formula & symmetry & method & remark & result \\
\hline
Mn$_{2}$IrN & P$\bar{6}$m2 & MACE-MPA-0 (machine-learned potential) & - & elastic constant C44 139.8 GPa; Poisson's ratio (Hill average) 0.256; longitudinal speed of sound in a polycrystal 6.238 km/s; transverse speed of sound in a polycrystal 3.574 km/s; elastic Debye temperature 538.8 K \\
Ca$_{3}$RhGa$_{3}$Ge$_{2}$ & P$\bar{6}$2m & PET-OMAD-S (machine-learned potential) & - & elastic constant C44 60.64 GPa; Poisson's ratio (Hill average) 0.229; longitudinal speed of sound in a polycrystal 4.853 km/s; transverse speed of sound in a polycrystal 2.876 km/s; elastic Debye temperature 352.2 K \\
TaWGe & P$\bar{6}$2m & PET-OMat-S (machine-learned potential) & - & elastic constant C44 113.8 GPa; highest zone-centre vibration of the computed cell 297.6 cm⁻¹; Poisson's ratio (Hill average) 0.309; longitudinal speed of sound in a polycrystal 4.852 km/s; transverse speed of sound in a polycrystal 2.551 km/s; elastic Debye temperature 335.5 K \\
Li$_{3}$AgLu$_{4}$Te$_{8}$ & P$\bar{3}$m1 & PET-MAD-S 1.6 (machine-learned potential) & - & elastic constant C44 18.32 GPa; highest zone-centre vibration of the computed cell 263.4 cm⁻¹; energy of mixing from LiLuTe2 and AgLuTe2 in the P-3m1 structure -1.157 meV/atom; Poisson's ratio (Hill average) 0.253; longitudinal speed of sound in a polycrystal 3.203 km/s; transverse speed of sound in a polycrystal 1.842 km/s \\
BaCdBiF & P4/nmm & SevenNet-l3i5+D3(BJ) (machine-learned potential) & doubtful: the cell is unstable against strain in DFT & elastic constant C44 10.24 GPa; Poisson's ratio (Hill average) 0.394; longitudinal speed of sound in a polycrystal 3.029 km/s; transverse speed of sound in a polycrystal 1.268 km/s; elastic Debye temperature 142.6 K \\
BaCo$_{2}$B$_{2}$ & I4/mmm & MACE-MPA-0 (machine-learned potential) & - & elastic constant C44 30.07 GPa; Poisson's ratio (Hill average) 0.243; longitudinal speed of sound in a polycrystal 4.869 km/s; transverse speed of sound in a polycrystal 2.837 km/s; elastic Debye temperature 375.2 K \\
Ta$_{8}$W & I4/mmm & EAM (force field) & - & elastic constant C44 89.99 GPa; Poisson's ratio (Hill average) 0.337; longitudinal speed of sound in a polycrystal 4.202 km/s; transverse speed of sound in a polycrystal 2.082 km/s; elastic Debye temperature 266.9 K \\
CaYSeS & R3m & MACE-MPA-0 (machine-learned potential) & - & elastic constant C44 56.72 GPa; Poisson's ratio (Hill average) 0.233; longitudinal speed of sound in a polycrystal 5.388 km/s; transverse speed of sound in a polycrystal 3.180 km/s; elastic Debye temperature 366.2 K \\
TiAu$_{4}$ & I4/m & SevenNet-l3i5 (machine-learned potential) & - & elastic constant C44 18.28 GPa; Poisson's ratio (Hill average) 0.439; longitudinal speed of sound in a polycrystal 3.208 km/s; transverse speed of sound in a polycrystal 1.061 km/s; elastic Debye temperature 138.4 K \\
Y2VAsO8 & I-4m2 & r2SCAN meta-GGA & - & elastic constant C44 57.66 GPa; Poisson's ratio (Hill average) 0.323; longitudinal speed of sound in a polycrystal 6.921 km/s; transverse speed of sound in a polycrystal 3.537 km/s; elastic Debye temperature 498.5 K \\
V$_{8}$Sn & I4/mmm & PET-OMat-S (machine-learned potential) & - & elastic constant C44 48.05 GPa; Poisson's ratio (Hill average) 0.362; longitudinal speed of sound in a polycrystal 5.729 km/s; transverse speed of sound in a polycrystal 2.666 km/s; elastic Debye temperature 367.3 K \\
Ta$_{4}$FeCo & I422 & EAM (force field) & - & elastic constant C44 52.34 GPa; Poisson's ratio (Hill average) 0.356; longitudinal speed of sound in a polycrystal 3.882 km/s; transverse speed of sound in a polycrystal 1.834 km/s; elastic Debye temperature 245.3 K \\
SrAu$_{2}$In & P6$_{3}$/mmc & MACE-MPA-0 (machine-learned potential) & - & elastic constant C44 25.32 GPa; Poisson's ratio (Hill average) 0.317; longitudinal speed of sound in a polycrystal 2.668 km/s; transverse speed of sound in a polycrystal 1.380 km/s; elastic Debye temperature 156.6 K \\
La$_{8}$Co$_{3}$Pd & R$\bar{3}$m & MACE-MPA-0 (machine-learned potential) & - & elastic constant C44 14.43 GPa; highest zone-centre vibration of the computed cell 151.5 cm⁻¹; Poisson's ratio (Hill average) 0.329; longitudinal speed of sound in a polycrystal 2.680 km/s; transverse speed of sound in a polycrystal 1.354 km/s; elastic Debye temperature 144.3 K \\
Rb$_{2}$KCu$_{3}$As$_{2}$ & R$\bar{3}$m & HSE06 hybrid DFT & - & elastic constant C44 10.71 GPa; Poisson's ratio (Hill average) 0.350; longitudinal speed of sound in a polycrystal 2.876 km/s; transverse speed of sound in a polycrystal 1.381 km/s; elastic Debye temperature 153.6 K \\
Pb2Sn2Te3S & P4/mmm & DFT (PBEsol) & - & elastic constant C44 14.86 GPa; highest zone-centre vibration of the computed cell 106.8 cm⁻¹; Poisson's ratio (Hill average) 0.259; longitudinal speed of sound in a polycrystal 3.444 km/s; transverse speed of sound in a polycrystal 1.963 km/s; elastic Debye temperature 207.7 K \\
In3PAs2 & I-4m2 & PET-MAD-S 1.6+D3(BJ) (machine-learned potential) & - & elastic constant C44 35.47 GPa; Poisson's ratio (Hill average) 0.315; Vickers hardness (empirical estimate) 3.853 GPa; longitudinal speed of sound in a polycrystal 4.197 km/s; transverse speed of sound in a polycrystal 2.181 km/s; elastic Debye temperature 241.9 K \\
MgZrPdZn & F$\bar{4}$3m & DFT (PBEsol) & - & elastic constant C44 66.42 GPa; Poisson's ratio (Hill average) 0.326; longitudinal speed of sound in a polycrystal 4.977 km/s; transverse speed of sound in a polycrystal 2.529 km/s; elastic Debye temperature 328.5 K \\
ScZr$_{3}$In$_{3}$ & P6$_{3}$/m & PET-MAD-S 1.6 (machine-learned potential) & - & elastic constant C44 20.30 GPa; Poisson's ratio (Hill average) 0.351; longitudinal speed of sound in a polycrystal 3.822 km/s; transverse speed of sound in a polycrystal 1.830 km/s; elastic Debye temperature 216.0 K \\
Sc4Pt2CuZn & R-3m & MACE-MPA-0 (machine-learned potential) & - & elastic constant C44 37.88 GPa; Poisson's ratio (Hill average) 0.313; longitudinal speed of sound in a polycrystal 4.369 km/s; transverse speed of sound in a polycrystal 2.279 km/s; elastic Debye temperature 290.3 K \\
Ni6Ga8Al & R-3 & MACE-MPA-0 (machine-learned potential) & - & elastic constant C44 60.66 GPa; Poisson's ratio (Hill average) 0.273; longitudinal speed of sound in a polycrystal 5.421 km/s; transverse speed of sound in a polycrystal 3.030 km/s; elastic Debye temperature 415.4 K \\
RbPdF6 & R-3m & PET-MAD-S 1.6 (machine-learned potential) & - & elastic constant C44 6.32 GPa; Poisson's ratio (Hill average) 0.321; longitudinal speed of sound in a polycrystal 3.061 km/s; transverse speed of sound in a polycrystal 1.571 km/s; elastic Debye temperature 209.0 K \\
TiNbC & R3m & SevenNet-l3i5 (machine-learned potential) & - & elastic constant C44 40.02 GPa; Poisson's ratio (Hill average) 0.312; longitudinal speed of sound in a polycrystal 5.858 km/s; transverse speed of sound in a polycrystal 3.064 km/s; elastic Debye temperature 425.4 K \\
LiSrSb & P4/nmm & r2SCAN meta-GGA & - & elastic constant C44 27.62 GPa; Poisson's ratio (Hill average) 0.207; longitudinal speed of sound in a polycrystal 4.037 km/s; transverse speed of sound in a polycrystal 2.453 km/s; elastic Debye temperature 266.2 K \\